Calculated properties

With transition-state theory on HSE06-D3(BJ)//r²SCAN+rVV10, we obtain for the reaction [C2H3O2]H* + Ru(EtCp)2 → [C2H3O2]Ru(EtCp)* + EtCpH (Ru(EtCp)2 = bis(ethylcyclopentadienyl)ruthenium) at a full inhibitor layer of acetic acid (bound by AcOH + OH* → C2H3O2* + H2O; 3.9 per nm²), less one molecule per cell, on amorphous Ta2O5 with 4.7 OH/nm² (1.27 nm² cell, gas at 10 Pa) (remark: not checked against measurements; from a constrained structure, not a true saddle; one patch of a glass that a learned potential made; the slab has a lower form; with estimated vibrations) a decadic logarithm of the rate coefficient in s⁻¹ for reaction out of the adsorbed state at 250 °C of -13.2.
With transition-state theory on rev-vdW-DF2//r²SCAN+rVV10, we obtain for the reaction [C2H3O2]* + Hf(OiPr)4 → OiPr* + [C2H3O2]Hf(OiPr)3 (Hf(OiPr)4 = tetraisopropoxohafnium) at a full inhibitor layer of acetic acid (bound by AcOH + OH* → C2H3O2* + H2O; 3.4 per nm²) on amorphous SiO2 with 4.1 OH/nm² (1.45 nm² cell, gas at 10 Pa) (remark: not checked against measurements; an unconfirmed saddle; one patch of a glass that a learned potential made; the slab has a lower form; with estimated vibrations) a decadic logarithm of the rate coefficient in s⁻¹ for reaction out of the adsorbed state at 250 °C of 5.0.
Calculations on the reaction [C2H5O]* + Mo(PhEt)2 → [C2H5O]Mo(PhEt)* + PhEt (Mo(PhEt)2 = bis(ethylbenzene)molybdenum) at a full inhibitor layer of ethanol (bound by EtOH → C2H5O* + ½ H2; 6.7 per nm²), less one molecule per cell, on bare W(110) (1.48 nm² cell, gas at 10 Pa) with transition-state theory on rev-vdW-DF2//r²SCAN+rVV10 (remark: not checked against measurements; from a constrained structure, not a true saddle; the reference layer relaxed to a lower form; with estimated vibrations) yield a decadic logarithm of the rate coefficient in s⁻¹ for reaction out of the adsorbed state at 250 °C of -15.9.
With transition-state theory on ωB97M-V//r²SCAN+rVV10, we obtain for the reaction O-H* + Ge2H6 → O-GeH3* + GeH4 on a-Si2N2O with mixed termination (1.7 NH2 + 3.4 OH + 3.4 NH per nm²) (1.18 nm² cell, gas at 10 Pa) (remark: r2SCAN+rVV10 missed its lab check on sticking probabilities; a lower path may exist; its edge-sharing tetrahedra may be unusually reactive; one patch of a glass that a learned potential made; the saddle may be that of another motion; the slab has a lower form; with estimated vibrations) a decadic logarithm of the rate coefficient in s⁻¹ for reaction out of the adsorbed state at 250 °C of -5.2.
With transition-state theory on ωB97M-V//r²SCAN+rVV10, we obtain for the reaction N-H* + AlH3(NMe3) → N-AlH2(NMe3)* + H2 (AlH3(NMe3) = trihydrido(trimethylamine)aluminium) on a-Si3N4 with 4.3 NH2/nm² and 4.3 NH/nm² (1.16 nm² cell, gas at 10 Pa) (remark: r2SCAN+rVV10 missed its lab check on sticking probabilities; its edge-sharing tetrahedra may be unusually reactive; one patch of a glass that a learned potential made; the slab has a lower form; with estimated vibrations) a decadic logarithm of the rate coefficient in s⁻¹ for reaction out of the adsorbed state at 250 °C of 0.4.
Calculations on the reaction [C4H9S]* + Hf(NMe2)4 → NMe2* + [C4H9S]Hf(NMe2)3 (Hf(NMe2)4 = tetrakis(dimethylamido)hafnium) at a full inhibitor layer of butanethiol (bound by BuSH → C4H9S* + ½ H2; 6.1 per nm²), less one molecule per cell, on bare Co(0001) (1.47 nm² cell, gas at 10 Pa) with transition-state theory on optB88-vdW//r²SCAN+rVV10 (remark: not checked against measurements; an inhibitor lifts off the surface, over an unknown barrier; from a constrained structure, not a true saddle; with estimated vibrations) yield a decadic logarithm of the rate coefficient in s⁻¹ for reaction out of the adsorbed state at 250 °C of -28.4.
With transition-state theory on rev-vdW-DF2//r²SCAN+rVV10, we obtain for the reaction RuO4 → RuO3* + O* at a full inhibitor layer of HCOOH (bound by HCOOH → CHO2* + ½ H2; 7.6 per nm²) on pristine Ru(0001) (1.57 nm² cell, gas at 10 Pa) (remark: not checked against measurements; from a constrained structure, not a true saddle; other bonds change too; the top may be a constrained point on the way into the layer; with estimated vibrations) a decadic logarithm of the rate coefficient in s⁻¹ for reaction out of the adsorbed state at 250 °C of 0.3.
Calculations on the reaction HfCl4 → HfCl3* + Cl* at a full inhibitor layer of acetic acid (bound by AcOH + OH* → C2H3O2* + H2O; 5.7 per nm²), less one molecule per cell, on OH-terminated wz-CoO(0001), 5.7 bridge-bonded OH per nm², a model for cobalt's native oxide (1.40 nm² cell, gas at 10 Pa) with transition-state theory on optB88-vdW//r²SCAN+rVV10 (remark: not checked against measurements; from a constrained structure, not a true saddle; this method nearly closes the oxide's gap; with estimated vibrations) yield a decadic logarithm of the rate coefficient in s⁻¹ for reaction out of the adsorbed state at 250 °C of 8.4.
With transition-state theory on optB88-vdW//r²SCAN+rVV10, we obtain for the reaction aniline → NHPh* + H* (by N-H scission) on amorphous RuO2 film on Ru(0001) bearing 3.8 OH/nm² (model of the native oxide on Ru) (1.57 nm² cell, gas at 10 Pa) (remark: r2SCAN+rVV10 missed its lab check on sticking probabilities; its electronic state is in doubt; one patch of a glass that a learned potential made; with estimated vibrations) a decadic logarithm of the rate coefficient in s⁻¹ for reaction out of the adsorbed state at 250 °C of 2.0.
With transition-state theory on optB88-vdW//r²SCAN+rVV10, we obtain for the reaction O-H* + MoCl5 → O-MoCl4* + HCl at a full inhibitor layer of butylphosphonic acid (bound by BuPO3H2 + OH* → PC4H10O3* + H2O; 5.4 per nm²), less one molecule per cell, on amorphous Al2O3 with 7.2 OH/nm² (1.11 nm² cell, gas at 10 Pa) (remark: not checked against measurements; from a constrained structure, not a true saddle; one patch of a glass that a learned potential made; the reference layer relaxed to a lower form; the slab has a lower form; the true top may be higher; with estimated vibrations) a decadic logarithm of the rate coefficient in s⁻¹ for reaction out of the adsorbed state at 400 °C of -7.4.
With transition-state theory on ωB97M-V//r²SCAN+rVV10, we obtain for the reaction O-H* + Hf(MeCp)2Me2 → O-Hf(MeCp)Me2* + MeCpH (Hf(MeCp)2Me2 = dimethylbis(methylcyclopentadienyl)hafnium) at a full inhibitor layer of (dimethylamino)trimethylsilane (bound by SiMe3(NMe2) + H* → SiC3H9* + C2H7N; 2.5 per nm²) on amorphous HfO2 with 6.7 OH/nm² (1.19 nm² cell, gas at 10 Pa) (remark: not checked against measurements; from a constrained structure, not a true saddle; one patch of a glass that a learned potential made; with estimated vibrations) a decadic logarithm of the rate coefficient in s⁻¹ for reaction out of the adsorbed state at 250 °C of -25.6.
Calculations on the reaction [C11H19O2]* + HfCp(NMe2)3 → NMe2* + [C11H19O2]Hf(C5H5)(NMe2)2* (HfCp(NMe2)3 = (cyclopentadienyl)tris(dimethylamido)hafnium) at a full inhibitor layer of 2,2,6,6-tetramethyl-3,5-heptanedione (enol) (bound by Hthd → C11H19O2* + ½ H2; 1.3 per nm²) on pristine Cu(111) (1.48 nm² cell, gas at 10 Pa) with transition-state theory on rev-vdW-DF2//r²SCAN+rVV10 (remark: not checked against measurements; from a constrained structure, not a true saddle; the top may be a constrained point on the way into the layer; with estimated vibrations) yield a decadic logarithm of the rate coefficient in s⁻¹ for reaction out of the adsorbed state at 250 °C of -2.2.
With transition-state theory on ωB97M-V//r²SCAN+rVV10, we obtain for the reaction Si-H* + HfCp(NMe2)3 → Si-NMe2* + HfH(C5H5)(NMe2)2 (HfCp(NMe2)3 = (cyclopentadienyl)tris(dimethylamido)hafnium) on Si(100)-2×1:H, with a single H on every dimer atom (1.18 nm² cell, gas at 10 Pa) (remark: r2SCAN+rVV10 missed its lab check on sticking probabilities; a lower path may exist; with estimated vibrations) a decadic logarithm of the rate coefficient in s⁻¹ for reaction out of the adsorbed state at 250 °C of 1.4.
Calculations on the reaction Mo(PhEt)2 → Mo(PhEt)* + PhEt* (Mo(PhEt)2 = bis(ethylbenzene)molybdenum) at a full inhibitor layer of acetylacetone (enol) (bound by Hacac → C5H7O2* + ½ H2; 3.3 per nm²) on bare Mo(110) (1.54 nm² cell, gas at 10 Pa) with transition-state theory on rev-vdW-DF2//r²SCAN+rVV10 (remark: not checked against measurements; a structure isn't fully relaxed; from a constrained structure, not a true saddle; its electronic state is in doubt; the inhibitors move aside, over an unknown barrier; with estimated vibrations) yield a decadic logarithm of the rate coefficient in s⁻¹ for reaction out of the adsorbed state at 250 °C of -71.4.
With transition-state theory on rev-vdW-DF2//r²SCAN+rVV10, we obtain for the reaction Ru(EtCp)2 → Ru(EtCp)* + EtCp* (Ru(EtCp)2 = bis(ethylcyclopentadienyl)ruthenium) on amorphous TiO2 with 4.1 OH/nm² (1.46 nm² cell, gas at 10 Pa) (remark: this method missed its lab check on sticking probabilities; a higher saddle may lie on the way; one patch of a glass that a learned potential made; the saddle covers only part of the step; the saddle may be that of another motion; with estimated vibrations) a decadic logarithm of the rate coefficient in s⁻¹ for reaction out of the adsorbed state at 250 °C of -17.7.
With transition-state theory on HSE06-D3(BJ)//r²SCAN+rVV10, we obtain for the reaction Ge-H* + aniline → Ge-NHPh* + H2 on 2×1 reconstruction of the Si0.5Ge0.5 (100) surface terminated with one hydrogen per dimerized atom (1.22 nm² cell, gas at 10 Pa) (remark: r2SCAN+rVV10 missed its lab check on sticking probabilities; from a constrained structure, not a true saddle; one random arrangement of the alloy; with estimated vibrations) a decadic logarithm of the rate coefficient in s⁻¹ for reaction out of the adsorbed state at 250 °C of -8.2.
Calculations on the reaction RuCp2 → Ru(C5H5)* + C5H5* (RuCp2 = bis(cyclopentadienyl)ruthenium) on Cu2O(100) with 5.6 bridging OH/nm² (model of native copper oxide) (1.43 nm² cell, gas at 10 Pa) with transition-state theory on HSE06-D3(BJ)//r²SCAN+rVV10 (remark: r2SCAN+rVV10 missed its lab check on sticking probabilities; its electronic state is in doubt; with estimated vibrations) yield a decadic logarithm of the rate coefficient in s⁻¹ for reaction out of the adsorbed state at 250 °C of -15.5.
Calculations on the reaction O-[C3H9Si]* + Ru(EtCp)2 → O-Ru(EtCp)* + [C3H9Si]EtCp (Ru(EtCp)2 = bis(ethylcyclopentadienyl)ruthenium) at a full inhibitor layer of (dimethylamino)trimethylsilane (bound by SiMe3(NMe2) + H* → SiC3H9* + C2H7N; 2.7 per nm²) on a-WO3 with 4.1 OH/nm² (W native oxide model) (1.46 nm² cell, gas at 10 Pa) with transition-state theory on optB88-vdW//r²SCAN+rVV10 (remark: not checked against measurements; from a constrained structure, not a true saddle; one patch of a glass that a learned potential made; with estimated vibrations) yield a decadic logarithm of the rate coefficient in s⁻¹ for reaction out of the adsorbed state at 250 °C of -34.5.